DFT results

- rock salt strontium sulfide (Fm-3m): LAK mean electron effective mass 0.44 electron masses